DFT results

When a surface O atom (bonded to 2 Al; 2.2 Å below the adsorbate-free surface's top heavy atom) beside reacted MoF6 (split into F5MoO (with O from the slab, with no bond to the surface) and F (on Al)) on amorphous Al2O3 surface with OH at an areal density of 7.2 nm⁻² (adsorbed at a surface density of 0.90 × 10¹⁴ per cm²) is calculated with r2SCAN+rVV10 (remark: one small patch, and a learned potential made the glass; the surface is metastable, as it has a lower form; includes a rearrangement of the slab; other products may be lower), the smallest bonded O–Al distance is 1.71 Å and the longest O–Al bond length is 1.74 Å.